According to optB88-vdW, Hf$_4$PtPd [P4/mmm] has a density of states N(E) averaged over approximately E$_F$ ± 0.4 eV of 0.605 states/eV per atom.
At the r²SCAN+rVV10 level, a neutral Co monovacancy (V$_{Co}$) in HfTiIr$_2$Co$_2$Zn$_2$ [P$\bar{4}$m2] (32 atoms/cell) shows a density of states N(E) averaged over approximately E$_F$ ± 0.4 eV of 0.374 states/eV per atom.
According to DFT (PBEsol), Ba$_7$Bi$_3$O$_2$ [I4/mmm] has a density of states N(E) averaged over approximately E$_F$ ± 0.4 eV of 0.449 states/eV per atom.
At the HISS level, Sr$_2$Mg$_2$GaSn [P2$_1$/m] shows a density of states N(E) averaged over approximately E$_F$ ± 0.4 eV of 0.354 states/eV per atom.